First-principles data

With rev-vdW-DF2, we obtain for an ordered monolayer of the phosphonic acid C2H7O3P (R-PO(OH)2 → RPO3H* + H*, R = ethyl, H* on a surface anion) on clean TiO2 anatase (101) (molecular coverage 5.17 nm⁻², 2 per periodic cell) (remark: protons moved, so the layer isn't quite the equation's product) an average number of bonds anchoring the adsorbate to the surface of 1 per molecule and an average adsorbate–substrate bond length d(O–Ti) of 2.05 Å.
With transition-state theory on rev-vdW-DF2//r2SCAN+rVV10, we obtain for the reaction Et2S → C2H5S* + C2H5* (Et2S = diethyl sulfide) on bare Cu(111) (0.88 nm² cell, gas at 10 Pa) (remark: this method missed its lab check on sticking probabilities; a structure isn't fully relaxed; with estimated vibrations) a log10 of the first-order rate constant for reaction of the adsorbed species, in s⁻¹, at 250 °C of 0.2.
Calculations on free-standing 2H-MoS2 monolayer with an adsorbed Pd atom with r2SCAN+rVV10 (remark: not checked against measurements) yield a binding energy of the free neutral atom to the sheet (positive if bound) of 2.65 eV.
With DD-PBE0 on HSE06 geometries, we obtain for the point defect Al_{i} in Si-I (charge +2, spin 1/2, about Td symmetry, nucleus: Si with 4 Si at 2.35 to 2.36 Å, 8.18 Å from the atom with the most spin, mean of 12 alike) (remark: the isotropic part lacks core polarization) an isotropic part of the ²⁹Si hyperfine tensor of -2.50 MHz and an anisotropic ²⁹Si hyperfine constant b (A∥ = a + 2b) of -0.15 MHz.
Calculations on the gas-phase reaction PbCl2⁻ → PbCl + Cl⁻ with ωB97M-V//ωB97X-D3(BJ) (remark: not checked against measurements) yield a fragmentation energy at 0 K of 1.57 eV.
With r2SCAN (VASP), we obtain for La solute atom at an Al lattice site, coherent TB on (111), in cubic Al (Fm-3m, #225) a relaxation volume at a bulk-like site far from the fault plane of 27.1 Å³.
With HSE06 on r2SCAN geometries, we obtain for a Zn atom (bonded to 4 O; 3.69 Å from the defect) at an O vacancy holding one H (charge +1; as H on metal; the missing O was bonded to 2 Ga and 1 Zn; nearest metals Ga at 1.8 Å, Zn at 2.1 Å, Ga at 2.3 Å, Zn at 2.9 Å and In at 3.2 Å) in amorphous InGaZnO_x (In/Ga/Zn molar ratio 2/1/2) (remark: such values missed their lab check; a learned potential made the glass) a ⁶⁷Zn quadrupolar coupling constant C_Q of -22.1 MHz.
Calculations on formation of cyclo[CH2CH2CH2CH2CH]* and H* from cyclo[CH2CH2CH2CH2CH2]* on the Mo(321) facet with r2SCAN+rVV10//rev-vdW-DF2 (remark: the same calculation in rev-vdW-DF2 missed its lab check) yield a forward barrier E_a,fwd, referenced to the adsorbed reactant of 0.34 eV and an E_a,app (from the gas-phase reactant) of -0.50 eV.
With DFT-HSE06, we obtain for Ti_{Si}-V_{Si} in 4H-SiC (4H polytype, charge -2, spin 1, on the hexagonal site of Si and the quasi-cubic site of Si, about Cs symmetry, nucleus: C with 3 Si at 1.84 Å, 3.33 Å from the atom with the most spin) a ¹³C hyperfine A-tensor eigenvalue closest to zero of 35.4 MHz, a principal ¹³C hyperfine coupling constant of intermediate magnitude of 36.1 MHz, a largest-magnitude principal value of the ¹³C hyperfine tensor of 106 MHz and a part of the ¹³C hyperfine constant a_iso due to core-electron spin polarization of -26.9 MHz.
Calculations on a Ga atom (bonded to 4 O; 3.82 Å from the defect) at interstitial H (charge -1; as H on metal; nearest metals In at 1.7 Å, In at 3.0 Å, Ga at 3.2 Å, In at 3.3 Å and Zn at 3.6 Å) in a-InGaZnO4 at a low density of 4.75 g/cm³ with DFT-r2SCAN (remark: such values missed their lab check; a learned potential made the glass; usually not the lowest form at this charge) yield a C_Q(⁷¹Ga) of 14.7 MHz and an EFG asymmetry parameter η of 0.80.
With PBE0-D3(BJ)//ωB97X-D3(BJ), we obtain for the gas-phase dissociation SiH(NEt2)2 → Si(NEt2)2 + H (remark: not checked against measurements) a BDE(0 K) of 1.97 eV.
With a collision-limit estimate on CCSD(T)//PBE0-D3(BJ), we obtain for the gas-phase reaction ReCp(C2H4)(CO)2 → ReCp(CO)2 + C2H4 (remark: not checked against measurements) an upper-limit estimate of log10(k_∞ / s⁻¹) at T = 200 °C of -5.2, an upper-limit estimate of log10(k_∞ / s⁻¹) at T = 300 °C of -1.1 and an upper-limit estimate of log10(k_∞ / s⁻¹) at T = 400 °C of 1.8.
With TASK, we obtain for V_O near the a-HfO2/a-InGa3Zn2O8 interface (0.7 Å deep in the a-InGa3Zn2O8 layer measured from interface 1, bonded to 1 Ga, 1 Hf and 1 Zn) (remark: one site in one model; the glass itself may hold the carrier; a nearby site is lower; a lower state of another sort isn't counted; not converged with the cell's size; a lower structure may be missing; the same calculation in HSE06 missed its lab check) a thermodynamic charge-state transition energy (+2/0) measured from the valence band top of amorphous InGa3Zn2O8 of 2.46 eV.
Calculations on a free-standing [111] NW (diameter 0.44 nm) of cubic RhAl (Pm-3m, #221) (longitudinal transport at 300 K, one 6-atom Al3Rh3 unit per period) with DFT-r2SCAN (remark: not checked against measurements; magnetic here, unlike the bulk, perhaps spuriously; its moments gain little, and may vanish with more k-points) yield a ballistic conductance of 1.76 G₀, a ballistic Landauer conductance per cross-sectional area G/A of 0.889 ×10¹⁵ S/m², a ballistic conductance per area normalized to the bulk value of 2.13, a (σ/τ)/(σ/τ)_bulk at equal constant τ of 1.33 and a percentage of ballistic conductance carried by majority-spin electrons of 57 %.
With ωB97X-D3(BJ), we obtain for gaseous i-C3F7I⁺ (doublet, cation of: heptafluoro-2-iodopropane) a shortest distance between bonded carbon and fluorine atoms of 1.314 Å, a largest carbon–fluorine bond length of 1.338 Å, a length of the C-C bond of 1.563 Å and a bond distance d(C–I) of 2.200 Å.
Calculations on the point defect Cl_{i} in orthorhombic LuSi (Cmcm, #63) with DFT-r2SCAN yield a ΔV_rel, 192-site supercell of 22.9 Å³, a distance from the point-defect atom to the closest lutetium atom of 2.46 Å and a Bader charge of the Cl defect atom of -0.99 e.
With r2SCAN+rVV10, we obtain for SnCl4 adsorbed on hydroxylated monoclinic ZrO2(-111), with 4.5 bridging OH per nm² (coverage 0.75 per nm², intact) (remark: a bond of the surface opens) a sum of the net atomic Bader charges over the adsorbate of -0.22 e and a vacuum level shift ΔE_vac due to adsorption of 1.08 eV.
With DD-PBE0 on HSE06 geometries, we obtain for N on O's site in HfO2 (Pca21) (charge 0, spin 1/2, on the O site with 3 Hf at a mean 2.10 Å, about C1 symmetry, nucleus: N with 3 Hf at 2.10 to 2.18 Å, part of the defect and with the most spin) (remark: the electron may be partly the host's own) a ¹⁴N Fermi contact hyperfine constant of 17.9 MHz, a dipolar hyperfine coupling T of ¹⁴N (A∥ = A_iso + 2T) of 36.8 MHz, a ¹⁴N quadrupole coupling constant e²qQ/h of 6.09 MHz and an integrated spin magnetization in the atom's Voronoi volume of 0.833 electrons.
With PBE0-D3(BJ)//ωB97X-D3(BJ), we obtain for the gas-phase DEA reaction TiH2F2 + e⁻ → TiH2F⁻ + F (remark: not checked against measurements) a 0 K thermochemical threshold energy of 4.80 eV.
With r2SCAN+rVV10, we obtain for an antiparallel bilayer of PtS2 with its upper layer shifted 1/6 of the cell's long diagonal from AbC CbA stacking (at +2% biaxial strain, sites lettered from the bottom, anions in capitals, AbC AcB is at 1/3) (remark: not checked against measurements) an E − E(AbC AcB) of 75.19 meV per unit cell, a van der Waals gap (distance between facing atomic planes) of 3.389 Å and a change in electrostatic potential from the bottom vacuum to the top vacuum of 14.8 mV.
Calculations on gaseous MgCpMe with PBE0-D3(BJ) yield a molecular dipole of 0.72 D, an energy of the highest occupied molecular orbital of -6.88 eV, a computed ΔE_HOMO-LUMO of 6.43 eV, a zero-point energy (ZPE) of 310.2 kJ mol⁻¹, a S°(298 K) of 346 J/(mol K) and a harmonic frequency of the mode with the highest IR intensity of 802 cm^-1.
Calculations on As on Si's site next to N on O's site in alpha-quartz SiO2 (P3221) (charge -1, spin 1/2, about C1 symmetry, nucleus: As with 1 N at 1.70 Å and 3 O at 1.80 to 1.95 Å, part of the defect and with the most spin) with PBEsol on HSE06 geometries (remark: this charge is never the stable one) yield an arsenic-75 quadrupolar coupling constant C_Q of -184 MHz and an integrated spin magnetization in the atom's Voronoi volume of 0.350 electrons.
With r2SCAN ΔSCF on r2SCAN+rVV10 geometries, we obtain for an I atom (bonded to Ti, and to Ru of the surface) of intact adsorbed TiI4 on Ru(0001) slab with an ordered (2×2) overlayer of O adatoms in threefold hcp positions (¼ monolayer) (coverage = 0.99/nm2) (remark: not checked against measurements; partly dissociated, with a bond stretched by over 18%; at best metastable, as a reacted form is lower; a bond of the surface opens) a core-level I 3d5/2 binding-energy shift (relative to I bonded to Ti in gaseous titanium tetraiodide, after adding the adsorbate-free surface's work function) of -1.62 eV, an initial-state part of the I 3d5/2 shift (relative to I bonded to Ti in gaseous titanium tetraiodide, after adding the adsorbate-free surface's work function) of 0.57 eV and a final-state (screening) part of the I 3d5/2 shift (relative to I bonded to Ti in gaseous titanium tetraiodide, after adding the adsorbate-free surface's work function) of -2.19 eV.
With DFT-HSE06, we obtain for C_{N}-P_{Si} in β-Si3N4 (P63/m, #176) (charge +1, spin 1/2, on the N site with 3 Si at a mean 1.73 Å, about Cs symmetry, nucleus: N with 1 P at 1.66 Å and 2 Si at 1.78 Å, 2.77 Å from the atom with the most spin, mean of 2 alike) a ¹⁴N Fermi contact hyperfine constant of 3.56 MHz, a dipolar hyperfine coupling T of ¹⁴N (A∥ = A_iso + 2T) of 1.28 MHz, a ¹⁴N quadrupole coupling constant e²qQ/h of -3.17 MHz, an EFG asymmetry parameter η of 0.64, an integrated spin magnetization in the atom's Voronoi volume of 0.019 electrons and a s-orbital spin population in the atom's PAW sphere of 0.001 electrons.
Calculations on Al–Cl bond cleavage in adsorbed Al(N(CH3)2)Cl to give adsorbed Al(N(CH3)2) and Cl on Al/Sc-terminated Al3Sc(111) with rev-vdW-DF2 (remark: this method puts whole depositions too far uphill) yield a Δ_rE for separately adsorbed species of 0.28 eV.
Experiment gives ZrSi2 (Cmcm) a work function of 3.95 eV. Calculations on the (021) surface of orthorhombic ZrSi2 (Cmcm, #63) (outer planes as cut: Si/Si/Si/Zr at depths of 0.0/0.9/1.3/2.0 Å, axes: 3.7 × 14.8 × 3.7 Å) with rev-vdW-DF2 (remark: not checked against measurements; the surface reconstructs far from this termination) yield a vacuum work function of 4.65 eV.
With ωB97M-V/SMD//B3LYP-D4, we obtain for the aqueous wet-etch step in which water breaks the Ge-H bond of the germanium model cluster Ge(GeH3)2(OH)-H (direct pathway with no adduct intermediate, in pure water, 3 extra water molecules treated explicitly) (remark: this method missed its lab check) a ΔE_el(separated reactants → reactant complex) of -37.2 kJ mol⁻¹, an electronic energy of the transition state relative to the separated reactants (Ge-O forms, Ge-H breaks and 3 H transfers) of 125.1 kJ/mol and an electronic energy of the post-reaction complex with respect to the separated reactants of -25.3 kJ mol⁻¹.
Calculations on Ga on Ta's site in Ta3N5 (Cmcm) (on the 8f site with 6 N neighbours at a mean 2.09 Å) with DFT-r2SCAN (remark: this charge state isn't settled) yield an on-site magnetic moment of Ga in the +1 charge state, integrated over the PAW sphere of 0.00 μB.
With DFT-HSE06, we obtain for an Al atom (bonded to 5 O at 1.83 to 1.94 Å; 3.7 Å from the defect's centre; 3.6 Å into the amorphous Al2O3 from the interface) at an O vacancy with added 2 H (charge +2; 0.1 Å into the amorphous Al2O3 from the interface) in a stack of a-Al2O3 on a-InGaZn4O7 (remark: one small model of the interface; includes a wider rearrangement of the stack; atoms move off their sites) a ground-state Al partial charge from intrinsic atomic orbitals of 1.35 e.
With optB88-vdW//r2SCAN+rVV10, we obtain for the reaction [C6H13S]* + HfCl4 → Cl* + [C6H13S]HfCl3 at a full inhibitor layer of hexanethiol (bound by HexSH → C6H13S* + ½ H2; 6.1 per nm²) on bare W(110) (1.48 nm² cell) (remark: not checked against measurements) a ΔE_rxn (separated reactants → separated products) of 2.79 eV.
With LC-ωPBE + transition-state theory with a kT/h prefactor, we obtain for a Ga DB backed by three N atoms near the interface of SiO2 with the polar faces of GaN (0.7 Å into the GaN from interface 1, the Ga face, (0001), of GaN against SiO2, total charge 0, reaction: Ga• + H2O → Ga-OH + H) (remark: one path at one site in one model; the dangling bond's spin starts on another atom; the released atom ends up bonded, not free; more than one step, with one saddle converged; not checked against measurements) a decadic logarithm of the forward rate constant in 1/s, corrected for zero-point energy, at 125 °C of -9.3 and a decadic logarithm of the forward rate constant in 1/s, corrected for zero-point energy, at 400 °C of 0.0.
With ωB97M-V//ωB97X-D3(BJ), we obtain for the gas-phase dissociative electron attachment e⁻ + GeMeF → GeMe⁻ + F (remark: not checked against measurements) a 0 K thermochemical threshold energy of 4.74 eV.